Calculated properties

When the Sc-Tc-In compound Sc2TcIn [P4/mmm, no. 123] is calculated with isotropic Eliashberg theory in PBEsol, the isotropic Eliashberg Tc is 3.6 K.
When actinium copper oxide (AcCuO3) [Pm-3m, no. 221] is calculated with isotropic Eliashberg theory in PBEsol, the isotropic Eliashberg Tc is 0.0 K.
When the La-Ir-Al compound LaIr3Al2 [P6/mmm, no. 191] is calculated with isotropic Eliashberg theory in PBEsol, the isotropic Eliashberg Tc is 7.8 K.
We ran isotropic Eliashberg theory in PBEsol on TlPb6S7 [R-3] and found that its isotropic Eliashberg Tc is 3.3 K.
When the Nb-Re-Rh compound Nb6ReRh [Pm-3, no. 200] is calculated with isotropic Eliashberg theory in PBEsol, the isotropic Eliashberg Tc is 4.3 K.
When yttrium rhodium hydride (YRh3H) [Pm-3m, no. 221] is calculated with isotropic Eliashberg theory in r2SCAN, the isotropic Eliashberg Tc is 2.2 K.
When Cu3Au-type MgPt3 is calculated with isotropic Eliashberg theory in PBEsol, the isotropic Eliashberg Tc is 0.5 K.
When the Th-Mg compound ThMg2 [P63/mmc, no. 194] is calculated with isotropic Eliashberg theory in PBEsol, the isotropic Eliashberg Tc is 3.1 K.
We ran isotropic Eliashberg theory in PBEsol on yttrium beryllium bromide (YBeBr) [P-3m1, no. 164] and found that its isotropic Eliashberg Tc is 3.5 K.
When calcium rhodium beryllium silicide (CaRh6BeSi3) [P-6m2, no. 187] is calculated with isotropic Eliashberg theory in PBEsol, the isotropic Eliashberg Tc is 0.0 K.
When lithium strontium antimonide (Li4Sr3Sb4) [Immm, no. 71] is calculated with isotropic Eliashberg theory in PBEsol, the isotropic Eliashberg Tc is 0.0 K.
When titanium silicide (Ti3Si) [Pm-3n, no. 223] is calculated with isotropic Eliashberg theory in PBEsol, the isotropic Eliashberg Tc is 18.6 K.
When the Na-Ag-Sn compound Na2AgSn [F-43m, no. 216] is calculated with isotropic Eliashberg theory in PBEsol, the isotropic Eliashberg Tc is 0.2 K.
We ran isotropic Eliashberg theory in PBEsol on PdBi2 [Fm-3m] and found that its isotropic Eliashberg Tc is 0.0 K. In the lab, PdBi2 (phase not stated) shows a superconducting temperature of 1.7 K (half of normal resistance lost).
We ran isotropic Eliashberg theory in PBEsol on the Ti-Nb-Cd compound TiNb2Cd [F-43m, no. 216] and found that its isotropic Eliashberg Tc is 5.2 K.
We ran isotropic Eliashberg theory in PBEsol on the Hf-Nb-In compound Hf2NbIn [P4/mmm, no. 123] and found that its isotropic Eliashberg Tc is 3.4 K.